According to MACE-MPA-0 (machine-learned potential), cubic perovskite CsPbI3 has a shear modulus (VRH average) of 7.00 GPa, a Young's modulus (Voigt–Reuss–Hill average) of 18.34 GPa, a c11 of 36.17 GPa, a c12 of 5.95 GPa, a c44 of 3.94 GPa and a VRH Poisson's ratio of 0.309.

At the PET-MAD-S 1.6 (machine-learned potential) level, YW6P4Cl4 (P-1) shows a shear modulus (VRH average) of 31.94 GPa and a Young's modulus (Voigt–Reuss–Hill average) of 80.97 GPa.

According to PET-OMAD-S (machine-learned potential), Pt3Cd3Sn2 (Pm) has a shear modulus (VRH average) of 21.68 GPa, a Young's modulus (Voigt–Reuss–Hill average) of 60.29 GPa, a VRH Poisson's ratio of 0.391, a longitudinal wave velocity of the polycrystalline aggregate of 3.083 km s⁻¹, a polycrystalline transverse sound velocity of 1.306 km s⁻¹ and a Debye temperature from elastic constants of 164.9 K.

According to PET-OMat-S (machine-learned potential), PtGeSTe (R3m) has a shear modulus (VRH average) of 24.93 GPa, a Young's modulus (Voigt–Reuss–Hill average) of 66.89 GPa, a c11 of 110.6 GPa, a c12 of 56.55 GPa, a c13 of 57.72 GPa and a c33 of 78.64 GPa.